Computed values

* ordered Cd0.25Zn0.75O [Pmn21]: r²SCAN (remark: signs depend on the cell's orientation) piezoelectric charge coefficient d15 16.8 pC/N, piezoelectric charge coefficient d24 17.3 pC/N, piezoelectric charge coefficient d31 7.8 pC/N, piezoelectric charge coefficient d32 8.0 pC/N, piezoelectric charge coefficient d33 -16.1 pC/N
* OSn [P212121]: r²SCAN (remark: signs depend on the cell's orientation) piezoelectric charge coefficient d14 -9.0 pC/N, piezoelectric charge coefficient d25 -43.6 pC/N, piezoelectric charge coefficient d36 -4.3 pC/N